Calculated properties

Compound & Method & Shortest bond from adsorbate O to surface Ir [Å] & Shortest bond from adsorbate C to surface Ir [Å] & Longest C-C bond length within the adsorbate [Å] & C-O bond length within the adsorbate [Å] \\
\hline
Ir(211) with adsorbed cyclo-C(CH2CH3)(O)CHCCHCH & rev-vdW-DF2 & 1.95 & 2.10 & 1.56 & 1.43 \\